HSE06 gives tetragonal KNbN2 (potassium niobium nitride) (I-42d) a formation enthalpy of -0.9 eV per atom. r2SCAN predicts that hexagonal Sc3Ni3Ga3H2 (scandium nickel gallium hydride) (P-62m) has a formation enthalpy of -0.7 eV per atom. r2SCAN predicts that LaIr5Pd2Ga9 (I4mm) has a formation enthalpy of -0.5 eV per atom. a thermal average over PBEsol's bands (fitted to HSE06's) predicts that trigonal AsBaCdI (P-3m1) (carriers: electrons) has a conduction-band conductivity mass m*_σ based on HSE06 band energies of 0.174 mₑ. r2SCAN gives cubic ThSe (thorium selenide) (Pm-3m) a r2SCAN plasma frequency of 4.88 eV, a r2SCAN resistivity of a square wire of width 8 nm at 300 K of 11.2 μΩ·cm, a ρ_ph(77 K) from Ziman's formula with r2SCAN of 1.03 μΩ·cm, a r2SCAN phonon-limited TCR at 300 K of 0.35 % per K, a Drude relaxation time at 300 K (r2SCAN) of 35.7 fs and a resistivity anisotropy ρ_max/ρ_min (r2SCAN) of 1. r2SCAN gives rhombohedral RbPbCl3 (rubidium lead chloride) (R3c) a high-frequency relative permittivity of 3.35. r2SCAN predicts that rhombohedral perovskite Br3GeRb has a formation enthalpy of -1.2 eV per atom. r2SCAN+rVV10 predicts that hexagonal Ca2CuI2P (P6_3/mmc) has a formation enthalpy of -1.4 eV per atom. r2SCAN gives anatase O2Ti (I4_1/amd) (temperature: 300) a four-phonon (4ph) share of scattering among the phonons responsible for heat transport at 300 K from the Peierls–Boltzmann equation in r2SCAN of 13 % and a r2SCAN BTE mean free path Λ_50 at 50% thermal conductivity accumulation at 300 K of 25.3 nm. at 0 K, r2SCAN gives triclinic NaTaSi2O7·3H2O (P1) a max. clamped EO coefficient r_ij of 22.66 pm/V, a largest product of refractive index cubed and clamped Pockels coefficient of 122.5 pm/V and a constant-strain n³r normalised by the permittivity along the field for the most favourable direction of 8.98 pm/V. r2SCAN predicts that rhombohedral intermetallic Nb2Pt3Sn3 (R3m) has a calculated density of 11.38 g/cm³, a cohesive energy (E_coh) of 5.40 eV per atom and an electronic density of states at the Fermi level N(E_F) of 0.31 per eV per atom. HSE06 gives rhombohedral TlNi2Se3 (thallium nickel selenide) (R-3m) a computed energy band gap of 0.8 eV.